First-principles data

a free-standing (100) film of 6 cation layers cut from polar orthorhombic (Pca21) ZrO2, polar axis c, with 2 × (O added as a peroxide) on each face per 26 Å² cell | r2SCAN on r2SCAN+rVV10 geometries (remark: not checked against measurements) | E_surf (mean of both faces, relative to the crystal and free O2 at 0 K) 2.0 J/m² | energy with respect to the bulk monoclinic (P21/c) phase and isolated O2 at 0 K 588.7 meV per cation | energy of the parent bulk crystal relative to the bulk monoclinic (P21/c) phase 50.0 meV per cation | chemisorption energy per O from O2 as a peroxo species on the bare film (negative when favoured) 0.407 eV | abs. face-to-face vacuum-level offset 0.00 eV